DFT results

Crystal; Space group; Case; Functional; Remark; Result
Ti₆O₇; C2/m; Se-on-O substitution (Se(O)) (site 3 of 4), 1 out of 14; DFT (PBEsol); -; density of states within about 0.4 eV of the Fermi energy 0.403 states/eV per atom
HfNi₂Si₂; I4/mmm; -; r2SCAN meta-GGA; -; density of states within about 0.4 eV of the Fermi energy 0.529 states/eV per atom
PdCoO₂ delafossite; -; C-on-O substitution (C(O)), 1 out of 14; r2SCAN meta-GGA; -; "length of lattice vector a 2.821 Å; lattice constant c 17.85 Å; ⟨d⟩ from the doped site to its 4 NNs 1.880 Å; relative change in mean atomic volume 0.183 %"
La₄H₈BrCl₃; Pm; -; HSE06+D3; -; calculated energy gap 3.2 eV
In2Se; P63/mmc; (0001) surface, 16.9 Å film; r2SCAN meta-GGA; -; "average nearest-neighbor distance 2.976 Å; film thickness (nucleus to nucleus) 14.90 Å; min. internuclear distance 2.964 Å"
CoSb₂O₃Br₂; -; Pb-on-Sb substitution (Pb(Sb)) in a sheet, doped with 25% lead; rev-vdW-DF2; not the ground state; calculated E_gap (HOMO-LUMO) 0.000 eV
Ba2AgIn3Sn4; P-4m2; neutral In vacancy (4-fold site), 30-atom cell; r2SCAN meta-GGA; -; density of states within about 0.4 eV of the Fermi energy 0.334 states/eV per atom
Fr₅RbH₂Cl₄; Cm; pair in the close arrangement; DFT (PBEsol); -; energy of the pair relative to the two isolated defects -0.018 eV
Ni₃In₂; P6₃/mmc; -; r2SCAN meta-GGA; -; volume 15 Å³ per atom
Pt (platinum); I4/mmm; -; r2SCAN meta-GGA; -; density of states within about 0.4 eV of the Fermi energy 1.453 states/eV per atom
ScInZnSe₃ (010); P2₁/m; thickness t = 5.8 Å; r2SCAN meta-GGA; -; EA 3.5 eV
MnAu₂Ga (110); Fm3̄m; thickness t = 6.7 Å; WC; -; magnetic moment per atom 1.1 μB/atom